When C22H13BrO3 (No. 2) is calculated with r2SCAN + spin-orbit coupling, the spin splitting ΔEVB is 0.00 meV, the spin-splitting parameter α of the valence band is 0.00 eV Å, the conduction-band spin splitting is 0.00 meV and the spin-splitting parameter α of the conduction band is 0.00 eV Å.
When C8H13F2N3O3S (No. 4) is calculated with r2SCAN + spin-orbit coupling, the spin splitting ΔEVB is 0.00 meV and the conduction-band spin splitting is 0.00 meV.
When FeTa2S6 (Cm) is calculated with r2SCAN + spin-orbit coupling, the spin splitting ΔEVB is 2 meV and the conduction-band spin splitting is 4 meV.
We ran r2SCAN + spin-orbit coupling on FrRh5S8 (No. 12) and found that its spin splitting ΔEVB is 0.00 meV, its spin-splitting parameter α of the valence band is 0.00 eV Å, its conduction-band spin splitting is 0.00 meV and its spin-splitting parameter α of the conduction band is 0.00 eV Å.
We ran r2SCAN + spin-orbit coupling on pseudobrookite-type Ga2TiO5 and found that its spin splitting ΔEVB is 0.00 meV, its spin-splitting parameter α of the valence band is 0.00 eV Å, its conduction-band spin splitting is 0.00 meV and its spin-splitting parameter α of the conduction band is 0.00 eV Å.
When C12H21NO (No. 4) is calculated with r2SCAN + spin-orbit coupling, the spin splitting ΔEVB is 0.00 meV and the conduction-band spin splitting is 0.00 meV.
When Rb3K3HgBr8 (No. 166) is calculated with r2SCAN + spin-orbit coupling, the spin splitting ΔEVB is 0.00 meV, the spin-splitting parameter α of the valence band is 0.00 eV Å, the conduction-band spin splitting is 0.00 meV and the spin-splitting parameter α of the conduction band is 0.00 eV Å.
We ran r2SCAN + spin-orbit coupling on Cs2Sr(CO3)2 (No. 166) and found that its spin splitting ΔEVB is 0.00 meV, its spin-splitting parameter α of the valence band is 0.00 eV Å, its conduction-band spin splitting is 0.00 meV and its spin-splitting parameter α of the conduction band is 0.00 eV Å.
When Sr5P4 (No. 64) is calculated with r2SCAN + spin-orbit coupling, the spin splitting ΔEVB is 0.00 meV, the spin-splitting parameter α of the valence band is 0.00 eV Å, the conduction-band spin splitting is 0.00 meV and the spin-splitting parameter α of the conduction band is 0.00 eV Å.
We ran r2SCAN + spin-orbit coupling on Na6Be2O5 (No. 136) and found that its spin splitting ΔEVB is 0.00 meV, its spin-splitting parameter α of the valence band is 0.00 eV Å, its conduction-band spin splitting is 0.00 meV and its spin-splitting parameter α of the conduction band is 0.00 eV Å.
When LiGa(SeO3)2 (No. 122) is calculated with r2SCAN + spin-orbit coupling, the spin splitting ΔEVB is 3 meV and the conduction-band spin splitting is 24 meV.
We ran r2SCAN + spin-orbit coupling on NaBaInSe3 (No. 63) and found that its spin splitting ΔEVB is 0.00 meV, its spin-splitting parameter α of the valence band is 0.00 eV Å, its conduction-band spin splitting is 0.00 meV and its spin-splitting parameter α of the conduction band is 0.00 eV Å.